Holes in BeMgTe2 in I-42d was studied in HSE06 + SOC, where its thermoelectric power at 900 K and a carrier density of 1e+18 cm⁻³ equals 644 μV K⁻¹, its thermoelectric power at 900 K and a carrier density of 1e+19 cm⁻³ equals 447 μV K⁻¹, its thermoelectric power at 900 K and a carrier density of 1e+20 cm⁻³ equals 255 μV K⁻¹ and its thermoelectric power at 900 K and a carrier density of 1e+21 cm⁻³ equals 101 μV K⁻¹.

N-type carriers in AuNaO8S2 in P21/c was studied in r²SCAN + SOC (remark: The electrons are so heavy that they may hop rather than move in bands, which the calculation assumes), where its thermoelectric power at 900 K and a carrier density of 1e+18 cm⁻³ equals -820 μV K⁻¹, its thermoelectric power at 900 K and a carrier density of 1e+19 cm⁻³ equals -621 μV K⁻¹, its thermoelectric power at 900 K and a carrier density of 1e+20 cm⁻³ equals -422 μV K⁻¹ and its thermoelectric power at 900 K and a carrier density of 1e+21 cm⁻³ equals -217 μV K⁻¹.

Within HSE06 + SOC, n-type carriers in CaHK3O8P2 in C2/m is found to have a thermoelectric power at 900 K and a carrier density of 1e+18 cm⁻³ of -550 μV K⁻¹, a thermoelectric power at 900 K and a carrier density of 1e+19 cm⁻³ of -353 μV K⁻¹ and a thermoelectric power at 900 K and a carrier density of 1e+20 cm⁻³ of -168 μV K⁻¹.

N-type carriers in C4O4Ru in Ibam was studied in r²SCAN + SOC, where its thermoelectric power at 900 K and a carrier density of 1e+18 cm⁻³ equals -849 μV K⁻¹, its thermoelectric power at 900 K and a carrier density of 1e+19 cm⁻³ equals -651 μV K⁻¹, its thermoelectric power at 900 K and a carrier density of 1e+20 cm⁻³ equals -452 μV K⁻¹ and its thermoelectric power at 900 K and a carrier density of 1e+21 cm⁻³ equals -253 μV K⁻¹.

Electrons in BiCdSe2I in C2/m was studied in r²SCAN + SOC (remark: The undoped crystal's own electrons and holes change the coefficient by 10 μV/K or more up to 10¹⁸ per cm³ at 900 K, and the second set's often at heavier doping and lower temperature too. Those values hang on the gap, and on giving electrons and holes the same relaxation time. r2SCAN usually makes a gap too narrow. HSE06 gives these bands a gap of 1.58 eV), where its thermoelectric power at 900 K and a carrier density of 1e+18 cm⁻³ equals -637 μV K⁻¹, its thermoelectric power at 900 K and a carrier density of 1e+19 cm⁻³ equals -449 μV K⁻¹, its thermoelectric power at 900 K and a carrier density of 1e+20 cm⁻³ equals -251 μV K⁻¹ and its thermoelectric power at 900 K and a carrier density of 1e+21 cm⁻³ equals -55 μV K⁻¹.

Within HSE06 + SOC, holes in BaGe2Rh2 in I4/mmm is found to have a thermoelectric power at 900 K and a carrier density of 1e+18 cm⁻³ of 1 μV K⁻¹, a thermoelectric power at 900 K and a carrier density of 1e+19 cm⁻³ of 1 μV K⁻¹, a thermoelectric power at 900 K and a carrier density of 1e+20 cm⁻³ of 2 μV K⁻¹ and a thermoelectric power at 900 K and a carrier density of 1e+21 cm⁻³ of 4 μV K⁻¹.

Holes in Ba5FSb3 in I4/mcm was studied in HSE06 + SOC, where its thermoelectric power at 900 K and a carrier density of 1e+18 cm⁻³ equals 520 μV K⁻¹, its thermoelectric power at 900 K and a carrier density of 1e+19 cm⁻³ equals 375 μV K⁻¹, its thermoelectric power at 900 K and a carrier density of 1e+20 cm⁻³ equals 194 μV K⁻¹ and its thermoelectric power at 900 K and a carrier density of 1e+21 cm⁻³ equals 48 μV K⁻¹.

Holes in ordered Ba0.25Sr0.75O in Cmmm was studied in HSE06 + SOC, where its thermoelectric power at 900 K and a carrier density of 1e+18 cm⁻³ equals 858 μV K⁻¹, its thermoelectric power at 900 K and a carrier density of 1e+19 cm⁻³ equals 660 μV K⁻¹, its thermoelectric power at 900 K and a carrier density of 1e+20 cm⁻³ equals 462 μV K⁻¹ and its thermoelectric power at 900 K and a carrier density of 1e+21 cm⁻³ equals 270 μV K⁻¹.

Holes in C12H21N2NaS in P-1 was studied in HSE06 + SOC (remark: The holes are so heavy that they may hop rather than move in bands, which the calculation assumes), where its thermoelectric power at 900 K and a carrier density of 1e+18 cm⁻³ equals 730 μV K⁻¹, its thermoelectric power at 900 K and a carrier density of 1e+19 cm⁻³ equals 532 μV K⁻¹, its thermoelectric power at 900 K and a carrier density of 1e+20 cm⁻³ equals 333 μV K⁻¹ and its thermoelectric power at 900 K and a carrier density of 1e+21 cm⁻³ equals 132 μV K⁻¹.

Within r²SCAN + SOC, electrons in C4H18Cl6Hg3N2O2S2 in P-1 is found to have a thermoelectric power at 900 K and a carrier density of 1e+18 cm⁻³ of -660 μV K⁻¹, a thermoelectric power at 900 K and a carrier density of 1e+19 cm⁻³ of -462 μV K⁻¹, a thermoelectric power at 900 K and a carrier density of 1e+20 cm⁻³ of -265 μV K⁻¹ and a thermoelectric power at 900 K and a carrier density of 1e+21 cm⁻³ of -71 μV K⁻¹.

N-type carriers in Ag3As2O8Sc in C2/m was studied in r²SCAN + SOC, where its thermoelectric power at 900 K and a carrier density of 1e+18 cm⁻³ equals -518 μV K⁻¹, its thermoelectric power at 900 K and a carrier density of 1e+19 cm⁻³ equals -322 μV K⁻¹ and its thermoelectric power at 900 K and a carrier density of 1e+20 cm⁻³ equals -144 μV K⁻¹.

N-type carriers in Au7IP10 in P-31m was studied in r²SCAN + SOC (remark: The undoped crystal's own electrons and holes change the coefficient by 10 μV/K or more up to 10¹⁸ per cm³ at 600 K and up to 10¹⁹ at 900 K, and the second set's often at heavier doping and lower temperature too. Those values hang on the gap, and on giving electrons and holes the same relaxation time. r2SCAN usually makes a gap too narrow. HSE06 gives these bands a gap of 0.83 eV), where its thermoelectric power at 900 K and a carrier density of 1e+18 cm⁻³ equals -198 μV K⁻¹, its thermoelectric power at 900 K and a carrier density of 1e+19 cm⁻³ equals -295 μV K⁻¹ and its thermoelectric power at 900 K and a carrier density of 1e+20 cm⁻³ equals -174 μV K⁻¹.